First-principles data

When the (100) surface of Fr5Br4I (Immm) (10.5 Å film) is calculated with r²SCAN+D3(BJ), the surface energy σ is 0.2 J m-2.

We ran GGA-PBEsol on an ordered Cd₀.₆Hg₀.₄S₀.₄Te₀.₆(010) slab (Cm, #8) (slab thickness = 8.8 Å) and found that its surface energy σ is 0.2 J m-2.

When an Ag₃LaSb₂(101̄0) slab (P3̄m1, #164) (slab thickness = 12.0 Å) is calculated with HSE06 hybrid DFT (remark: doubtful: it includes the strain energy of another functional's geometry), the surface energy σ is 0.8 J m-2.

We ran GGA-PBEsol on a B₂CoFe₂(101) slab (P4/mbm, #127) (slab thickness = 6.3 Å) and found that its surface energy σ is 3.2 J m-2.